Simulation summary

Formula	System	Method	Remark	Result
ZrTe (10-11)/LaYO3 (110) interface	-	r²SCAN+rVV10	-	shortest distance across the interface 1.99 Å; interfacial dipole shift 2.18 eV
CoSi/AlSb (110) contact	-	DFT (r2SCAN)	-	specific interface energy γ_i 1.57 J m⁻²
AlB2 (0001)/MoSe2 (0001) interface	-	r²SCAN+rVV10	this method failed a lab check: work of separation	ideal work of separation 0.42 J m⁻²
MoP (10-10)/ZnF2 (110) interface	-	r²SCAN+rVV10	this method failed a lab check: work of separation	ideal work of separation 0.45 J m⁻²
Zr2InN (0001)/Ag2GeS3 (010) interface	-	r²SCAN+rVV10	this method failed a lab check: work of separation	ideal work of separation 3.46 J m⁻²
TiW (111) [bcc (111)]/NdB6 (111) interface	-	r²SCAN+rVV10	-	ideal work of separation 3.39 J m⁻²; shortest distance across the interface 2.22 Å; Φ(film) − Φ(substrate) -0.64 eV
MgTiO3 (01-12) with a Si3Ge (112) [diamond structure (110)] overlayer	-	r²SCAN+rVV10 with HSE06 band edges	-	valence band offset E_v(film) − E_v(substrate) 4.07 eV; conduction band offset E_c(film) − E_c(substrate) -0.37 eV
Al0.5625Ga0.4375As/AlP on GaAs0.75P0.25(001)	-	HSE06 with spin–orbit coupling	-	conduction band offset E_c(second layer) − E_c(first layer) -0.594 eV; valence band offset E_v(first layer) − E_v(second layer) 0.715 eV; calculated band gap E_g of the first layer 1.867 eV; calculated band gap E_g of the second layer 1.988 eV
crystalline Ir3Zn in contact with amorphous HfO2, with 2 interfacial O atoms per nm²	-	DFT (r2SCAN)	a learned potential made the glass; this method failed its lab check	EWF 5.189 eV
Li3PO4 (010) (lithiophosphate structure) covered by Mo (110)	-	r²SCAN+rVV10	-	interfacial separation 2.45 Å
Na as an interstitial at the interface of SiO2 on Si(111), abrupt model	1.95×10¹⁴ per cm²	DFT (r2SCAN)	includes band bending; a lone dopant may differ; an idealized interface; this method failed its lab check	electron potential energy step due to the dopant, SiO2 side minus Si side -2.34 eV
InxAl1−xP (x = 0.375)/Al0.25Ga0.75As0.625P0.375 heterojunction, pseudomorphic on AlAs0.5P0.5(001)	-	HSE06 with spin–orbit coupling	-	conduction band offset E_c(second layer) − E_c(first layer) 0.334 eV; valence band offset E_v(first layer) − E_v(second layer) -0.505 eV; calculated band gap E_g of the first layer 2.163 eV; calculated band gap E_g of the second layer 1.992 eV
Ta2O5 (100) with a TaVO5 (100) overlayer	-	r²SCAN+rVV10 with HSE06 band edges	-	valence band offset E_v(film) − E_v(substrate) -1.36 eV; conduction band offset E_c(film) − E_c(substrate) -2.55 eV
crystalline Ni on amorphous HfO2	-	DFT (r2SCAN)	a learned potential made the glass; this method failed its lab check	EWF 4.532 eV
largely disordered Ir3La in contact with amorphous HfO2, with 4.5 interfacial O atoms per nm²	-	DFT (r2SCAN)	a learned potential made the glass; this method failed its lab check	EWF 4.378 eV
AlGaN2 (010) [wurtzite (10-10)]/Ag2SeO4 (001) interface	-	r²SCAN+rVV10	-	ideal work of separation 1.80 J m⁻²; shortest distance across the interface 1.97 Å; interfacial dipole shift -0.63 eV